DFT results

[r²SCAN] TmPdSn in Pnma: ε_2 at 3 eV excluding the intraband (Drude) term = 9.6, ε_2 at 5 eV excluding the intraband (Drude) term = 8.8
[r²SCAN] triclinic Ag₅Al₂ in P1̄, No. 2: ε_2 at 0.5 eV excluding the intraband (Drude) term = 70, ε_2 at 0.75 eV excluding the intraband (Drude) term = 37, ε_2 at 1 eV excluding the intraband (Drude) term = 21, ε_2 at 1.25 eV excluding the intraband (Drude) term = 13, ε_2 at 1.5 eV excluding the intraband (Drude) term = 11, ε_2 at 2 eV excluding the intraband (Drude) term = 13
[r²SCAN] monoclinic MoRu in C2/m, No. 12: ε_2 at 0.5 eV excluding the intraband (Drude) term = 137, ε_2 at 0.75 eV excluding the intraband (Drude) term = 98, ε_2 at 1 eV excluding the intraband (Drude) term = 75, ε_2 at 1.25 eV excluding the intraband (Drude) term = 56, ε_2 at 1.5 eV excluding the intraband (Drude) term = 47, ε_2 at 2 eV excluding the intraband (Drude) term = 41
[r²SCAN] Ba2CuGa7 in P-4m2: ε_2 at 0.5 eV excluding the intraband (Drude) term = 68, ε_2 at 0.75 eV excluding the intraband (Drude) term = 42, ε_2 at 1 eV excluding the intraband (Drude) term = 25, ε_2 at 1.25 eV excluding the intraband (Drude) term = 20, ε_2 at 1.5 eV excluding the intraband (Drude) term = 21, ε_2 at 2 eV excluding the intraband (Drude) term = 27
[r²SCAN] tetragonal In₃Sn in I4/mmm, No. 139: ε_2 at 0.5 eV excluding the intraband (Drude) term = 130, ε_2 at 0.75 eV excluding the intraband (Drude) term = 55, ε_2 at 1 eV excluding the intraband (Drude) term = 29, ε_2 at 1.25 eV excluding the intraband (Drude) term = 26, ε_2 at 1.5 eV excluding the intraband (Drude) term = 33, ε_2 at 2 eV excluding the intraband (Drude) term = 18
[r²SCAN] tetragonal LaPd₂GaSi in P4/nmm, No. 129: ε_2 at 0.5 eV excluding the intraband (Drude) term = 92, ε_2 at 0.75 eV excluding the intraband (Drude) term = 44, ε_2 at 1 eV excluding the intraband (Drude) term = 24, ε_2 at 1.25 eV excluding the intraband (Drude) term = 18, ε_2 at 1.5 eV excluding the intraband (Drude) term = 15, ε_2 at 2 eV excluding the intraband (Drude) term = 12
[r²SCAN] monoclinic AgZn₄Ga in C2/m, No. 12: ε_2 at 0.5 eV excluding the intraband (Drude) term = 60, ε_2 at 0.75 eV excluding the intraband (Drude) term = 56, ε_2 at 1 eV excluding the intraband (Drude) term = 44, ε_2 at 1.25 eV excluding the intraband (Drude) term = 40, ε_2 at 1.5 eV excluding the intraband (Drude) term = 42, ε_2 at 2 eV excluding the intraband (Drude) term = 26
[r²SCAN] tetragonal CaYCo₄Ge₄ in P4/mmm, No. 123: ε_2 at 0.5 eV excluding the intraband (Drude) term = 43, ε_2 at 0.75 eV excluding the intraband (Drude) term = 29, ε_2 at 1 eV excluding the intraband (Drude) term = 32, ε_2 at 1.25 eV excluding the intraband (Drude) term = 27, ε_2 at 1.5 eV excluding the intraband (Drude) term = 19, ε_2 at 2 eV excluding the intraband (Drude) term = 12
[r²SCAN] tetragonal Ba₂AuZn₄Ga₃ in P4̄m2, No. 115: ε_2 at 3 eV excluding the intraband (Drude) term = 10, ε_2 at 5 eV excluding the intraband (Drude) term = 5.8
[r²SCAN] hexagonal Laves phase CeOs₂: ε_2 at 0.5 eV excluding the intraband (Drude) term = 79, ε_2 at 0.75 eV excluding the intraband (Drude) term = 77, ε_2 at 1 eV excluding the intraband (Drude) term = 72, ε_2 at 1.25 eV excluding the intraband (Drude) term = 53, ε_2 at 1.5 eV excluding the intraband (Drude) term = 39, ε_2 at 2 eV excluding the intraband (Drude) term = 34
[r²SCAN] YbCuSi in P63/mmc: ε_2 at 0.5 eV excluding the intraband (Drude) term = 35, ε_2 at 0.75 eV excluding the intraband (Drude) term = 30, ε_2 at 1 eV excluding the intraband (Drude) term = 49, ε_2 at 1.25 eV excluding the intraband (Drude) term = 45, ε_2 at 1.5 eV excluding the intraband (Drude) term = 32, ε_2 at 2 eV excluding the intraband (Drude) term = 11
[r²SCAN] tetragonal YMg₆Zn₂ in P4/mmm, No. 123: ε_2 at 0.5 eV excluding the intraband (Drude) term = 68, ε_2 at 0.75 eV excluding the intraband (Drude) term = 45, ε_2 at 1 eV excluding the intraband (Drude) term = 32, ε_2 at 1.25 eV excluding the intraband (Drude) term = 37, ε_2 at 1.5 eV excluding the intraband (Drude) term = 29, ε_2 at 2 eV excluding the intraband (Drude) term = 22